DFT results

Compound  Case  Theory  Remark  Result
AuMe3(PMe3) adsorbed on α-cristobalite SiO2(101) with 4.9 single silanols per nm²  0.61 intact molecules per nm²  rev-vdW-DF2//r²SCAN+rVV10  the same calculation in r2SCAN+rVV10 missed its lab check  adsorption energy, negative when adsorption is favourable -0.82 eV
B2H6 on β-Si3N4(0001) with surface coverages of 6.0 NH2/nm² and 6.0 NH/nm²  0.67 intact molecules per nm²  rev-vdW-DF2//r²SCAN+rVV10  not checked against measurements  adsorption energy, negative when adsorption is favourable -0.30 eV
BCl3(ads) on Ru(0001)  -  optB88-vdW//rev-vdW-DF2  the same calculation in rev-vdW-DF2 missed its lab check  surface binding energy of the adsorbate, Eb (negative if bound) -1.54 eV; E_f [HCl(g)/BH3(g)/H2(g) reference] -3.97 eV
thiophene adsorbed on bare Si(100), with buckled dimers (p(2×2))  coverage 0.85 per nm², intact  rev-vdW-DF2//r²SCAN+rVV10  the same calculation in r2SCAN+rVV10 missed its lab check  adsorption energy, negative when adsorption is favourable -2.13 eV